DFT results

Task: estimate the HSE06 result for the (010) surface of NiV2O6 (Amm2) (8.0 Å film).
Answer: maximum spin magnetic moment on a single atom 1.733 Bohr magnetons

Task: estimate the MGGAC result for Li2AgMnCl6 (lithium silver manganese chloride) (No. 1).
Answer: maximum spin magnetic moment on a single atom 3.994 Bohr magnetons

Q: What does r²SCAN give for In6TiGa11Sb18 (indium titanium gallium antimonide) (No. 1)?
A: The maximum spin magnetic moment on a single atom is 0.942 Bohr magnetons.

Q: What does HSEsol give for the (11-20) face of RbCrSe2 (rubidium chromium selenide) (No. 164) (5.7 Å thick layer) (remark: doubtful: the run may have ended in a false, metastable or unconverged electronic or spin state)?
A: The maximum spin magnetic moment on a single atom is 3.451 Bohr magnetons.